zirconium (Zr) (P6<sub>3</sub>/mmc), silver hopping between interstitial positions by optB86b-vdW on r2SCAN geometries (remark: the same calculation in r2SCAN missed its lab check) → highest saddle-point energy relative to the substitutional solute 2.53 eV
tantalum metal (Ta) (Im-3m), silver hopping between interstitial positions by RPBE on r2SCAN geometries (remark: the same calculation in r2SCAN missed its lab check) → highest saddle-point energy relative to the substitutional solute 4.56 eV
niobium metal (Nb) (Im-3m), copper hopping between interstitial positions by RPBE on r2SCAN geometries (remark: the same calculation in r2SCAN missed its lab check) → highest saddle-point energy relative to the substitutional solute 2.53 eV
titanium (Ti) (P6<sub>3</sub>/mmc), manganese hopping between interstitial positions by DFT-r2SCAN (remark: this method missed its lab check) → highest saddle-point energy relative to the substitutional solute 1.82 eV
hafnium (Hf) (P6<sub>3</sub>/mmc), ruthenium hopping between interstitial positions by optB86b-vdW on r2SCAN geometries (remark: the same calculation in r2SCAN missed its lab check; a lower path may be missing) → highest saddle-point energy relative to the substitutional solute 1.80 eV